| crystal | symmetry | case | theory | remark | result | experimental value |
|---|---|---|---|---|---|---|
| YAlCO | R-3m, #166 | - | SG4 | - | directionally averaged hole effective mass (harmonic mean) 0.401 m0 | - |
| TiPtAuAg | I-4m2, #119 | - | PET-MAD-S 1.6 (machine-learned potential) | - | bulk modulus B0 158 GPa | - |
| Bi2Te5 | C2/m | - | HSE06+D3(BJ) | - | ΔEf -0.02 eV per atom | - |
| Mn2OSe | I-42d | - | LDA | not the ground state | largest local spin magnetic moment μ_spin 4.781 μB | - |
| nickel disilicide (NiSi₂) | Fm-3m, #225 | +2% biaxial strain in the (001) plane, other dimensions held | WC | - | computed band-gap energy 0.00 eV | - |
| GaAl₃P₃N | Pmm2, #25 | - | PBEsol | - | computed lowest direct bandgap 0.845 eV | - |
| ScGaAl2N4 | Cmmm | +0.75% uniaxial strain along [100] | HSE06 | - | distance from aluminum to the furthest atom in its first coordination sphere 2.117 Å; mean lateral strain ε_lat -0.158 % | - |
| ScN | P-6m2 | - | LDA | - | ΔEf -1.77 eV per atom | ScN (Fm-3m): formation enthalpy = -68 kcal/mol, or -1.47 eV/atom (298 K) |
| Rb₂MnGeS₄ | I-42m, #121 | - | Hartree-Fock | - | computed band-gap energy 10.01 eV | - |
| Ga2In5P7 | Imm2 | - | HSE06 | - | computed band-gap energy 1.59 eV | - |
| In₂AlP₂As | Cm, #8 | - | r2SCAN | - | average electron effective mass 0.10 m0 | - |
| LaFeF₆ | Fm-3m, #225 | +0.8% biaxial strain in the (110) plane | PBEsol | - | net magnetic moment μ 0.62 Bohr magnetons per atom | - |
| Ni₃Cu₂Pt | C2/m, #12 | - | r2SCAN | - | density 11.74 g/cm^3; mean NN distance 2.539 Å; cell length a 4.414 Å; cell parameter along the b axis 7.656 Å; lattice constant c 4.414 Å; β (conventional cell) 109.1 deg | - |
| In₂Sb | P6₃/mmc, #194 | - | MACE-MPA-0 (machine-learned potential) | - | cell volume per atom 27.9 Å³/atom | - |
| Ti₂Hf₂CN₃ | Imm2, #44 | - | PET-OMat-S (machine-learned potential) | - | shear modulus (VRH average) 154.8 GPa; Young's modulus E in the Hill approximation 386.5 GPa; Poisson's ratio νH in the Hill approximation 0.248; speed of sound (longitudinal, polycrystalline) 6.936 km/s; polycrystalline transverse sound velocity 4.016 km/s; θD^el 597.5 K | - |
| Ag₂NiSi | P6₃/mmc, #194 | - | PBEsol | - | bulk modulus B0 133 GPa | - |